{"formula": "pristine Co(0001)", "case": "Cl atom (in Cl3OW; bonded to W) of reacted WOCl4 (split into Cl3OW (on Co) and Cl (on Co)), adsorbed at an areal density of 1.19/nm²", "xc": "r²SCAN ΔSCF on r²SCAN+rVV10 geometries", "remark": "its lab check passed, but had no case like this; other products may be lower", "Cl 2p3/2 BE (vs. E_F, one-point calibration to experiment) [eV]": 198.17}
{"formula": "a single Rh adatom at a close-packed step of Au(100)", "xc": "PBEsol", "remark": "the same calculation in r2SCAN+rVV10 missed its lab check on metal adatoms; the adatom is metastable, as it's lower once it enters or rearranges the surface; functionals disagree on its spin", "atomic adsorption energy at the ascending step edge, relative to the free atom (negative if bound) [eV]": -4.881}
{"formula": "[Zr(C7H3NO4)(OH)2(H2O)2] in water", "case": "pentagonal bipyramidal, singlet, ligand bound by 2 carboxyl O and 1 ring N; ligand, in any protonation state: dipicolinate", "xc": "B3LYP-D4/C-PCM with no outer waters", "O-H bond distance (most positive H) [Å]": 0.971, "ZPVE [kJ mol⁻¹]": 443.2, "CN(Zr)": 7}
{"formula": "H/Si(110) at a coverage of one H on every top-layer Si atom", "case": "etch step (*Si)(*SiH)2Si• + COF2(g) → (*Si)(*SiH)2SiF + COF(g) (the dangling bond taking F from COF2), cell area 1.25 nm²", "xc": "transition-state theory on rev-vdW-DF2//r²SCAN+rVV10", "remark": "r2SCAN+rVV10 missed its lab check on barriers; semilocal DFT tends to lower or remove radicals' barriers", "log10(r/s⁻¹) for barrier crossing per vacant site from the gas at 1 Torr and 25 °C": -9.6, "log10(r/s⁻¹) for barrier crossing per vacant site from the gas at 1 Torr and 250 °C": -4.3, "log10(r/s⁻¹) for barrier crossing per vacant site from the gas at 1 Torr and 600 °C": -1.2, "log base 10 of the per-second reaction rate constant of the adsorbed species at 25 °C": -1.8, "log base 10 of the per-second reaction rate constant of the adsorbed species at 250 °C": 4.4}